Simulation summary

We ran r²SCAN on ZrSnO4 (P2/c) (temperature: 300) and found that its phonon thermal conductivity κ_ph in the direction where it is highest, from the Boltzmann equation with r2SCAN at 300 K is 14.48 W/(m K), its direction-averaged phonon thermal conductivity of the isotopically pure crystal at 300 K from the Boltzmann transport equation with r2SCAN is 12.79 W/(m K), its four-phonon contribution to the total scattering rate of heat-carrying phonons at 300 K (BTE, r2SCAN) is 3.0 %, its MFP below which phonons contribute 50% of κ_lat at 300 K (r²SCAN, BTE) is 48.2 nm, its r2SCAN phonon thermal conductivity in the a direction at 300 K from Boltzmann transport theory is 13.81 W/(m K) and its BTE-calculated b-direction phonon thermal conductivity κ_ph at 300 K in r2SCAN is 10.35 W/(m K).
We ran r²SCAN on zirconium ditelluride (ZrTe2) (P-3m1) and found that its transport spin polarisation P_t (negative for minority spin) is 0.00 %, its smallest principal plasma frequency is 1.71 eV, its maximum plasma frequency over all directions is 2.92 eV, its ρλ product is 41.1 10⁻¹⁶ Ω m², its best-axis ρλ product is 32.8 10⁻¹⁶ Ω m² and its resistivity scaling figure of merit ρ_0 × λ (worst axis) is 83.7 10⁻¹⁶ Ω m².
We ran r²SCAN on MgZn2 (I41/amd) and found that its theoretical density is 5.28 g/cm^3, its formation energy with respect to competing phases is 133 meV per atom, its cohesive energy E_c is 1.58 eV/atom and its DOS at the Fermi level is 0.28 per eV per atom. When MgZn2 (η', distorted Ni2In (B8_2) type, P21/m) is measured, the density is 4.34 g/cm³ (density from lattice constants, precipitate in Al-Zn-Mg alloy, electron diffraction).
We ran r²SCAN on La3Al2 (Immm) and found that its modulus of rigidity (G) is 27 GPa and its tensile modulus is 67 GPa.
When Ag2SnTe2Se (Cmc21) is calculated with r²SCAN, the bulk modulus is 42 GPa.
We ran HSE06 with spin-orbit coupling on HfAl4C4 (P-3m1) and found that its E_inv (HSE06, negative for inverted bands) is 0.56 eV, its energy gap E_g from HSE06 with spin-orbit interaction is 0.00 eV and its topological energy gap from the HSE06 hybrid functional is 0.00 eV.
When Mo3S4 (R-3) is calculated with r²SCAN, the total magnetic moment per atom is 0.0 Bohr magnetons per atom.
When MAX-phase niobium gallium carbide(10-10) is calculated with r²SCAN, the WF is 4.1 eV.
We ran r²SCAN on W5Ge3 (I4/mcm) and found that its mean atomic volume is 15 Å3/atom.
When Ni5Ru2 (C2/c) is calculated with r²SCAN, the calculated band-gap energy is 0.0 eV.
When Zr2TaGe2 (P4/mbm) is calculated with the Boltzmann equation for a metal (r2SCAN, scaled by Ziman's formula, with PBEsol's spin-orbit correction), the electrical resistivity due to phonon scattering at 77 K in the Ziman approximation, using r2SCAN with any correction for spin-orbit interaction is 3.03 uOhm cm.
We ran r²SCAN on CaTa2N3(11-20) (P63/mcm) and found that its WF is 3.1 eV.
We ran Boltzmann equation in the hybrid HSE06, with N's mass set to 56 on Hf4CuN2 (Cmcm) (temperature: 300, grain: 20, mass of: N, mass: 56.0) and found that its mean relative phonon linewidth at 300 K (BTE, HSE06, one element's mass changed) is 0.54 %, its wave-like tunneling fraction of κ_L at 300 K from the HSE06 Boltzmann transport equation with one element's atomic mass altered is 1.41 %, its four-phonon scattering fraction for heat-carrying phonons at 300 K (BTE, HSE06, one element's mass changed) is 2.3 % and its phonon mean free path at 50% cumulative lattice thermal conductivity at 300 K (BTE, HSE06, one element's mass changed) is 73.9 nm.
When Ba2NbVO6 (I4/mmm) is calculated with r²SCAN (remark: only rough, in a semimetal), the median-to-maximum ratio of the plasma frequencies along the three principal axes is 0.97.
We ran r2SCAN, intrinsic part, bands filled at 300 K on ScHf4TaGe4 (P4/m) (remark: without its moments) and found that its collinear spin Hall conductivity from r2SCAN with spins parallel to the spin current is 147 ħ/e S/cm and its spin Hall conductivity (r2SCAN) is -616 ħ/e S/cm.
We ran DD-RSH-CAM with spin-orbit coupling on pyroxene-type BiGaO3 and found that its calculated DD-RSH-CAM minimum direct gap minus fundamental gap is 0.02 eV.
When BiIn3S6 (P21/m) is calculated with HSE06, the total magnetic moment per atom is 0.0 Bohr magnetons per atom.
When ordered Cd0.5Zn0.5S (P-4m2) is calculated with r²SCAN, the phonon thermal conductivity κ_ph in the direction where it is highest, from the Boltzmann equation with r2SCAN at 300 K is 14.47 W/(m K).
When Sc2BC2 (I4/mmm) is calculated with r²SCAN, the bulk modulus is 147 GPa.
We ran r2SCAN+U on MgV3O9 (C2/c) and found that its theoretical density is 2.58 g/cm^3 and its formation energy with respect to competing phases is 125 meV per atom.
When ordered Ga0.5Al1.5O3 (R3) is calculated with r2SCAN+U, the E_f is -3.1 eV/atom.
When Sr6YAl(BO3)6 (R-3) is calculated with r²SCAN, the calculated band-gap energy is 5.7 eV.
When ZnNiSi2O6 (C2/c) is calculated with r2SCAN+U, the frequency of the lowest Γ-point optical mode is 112 cm-1.
We ran r²SCAN on Sr4HfO6 (R-3c) and found that its modulus of rigidity (G) is 52 GPa and its tensile modulus is 132 GPa.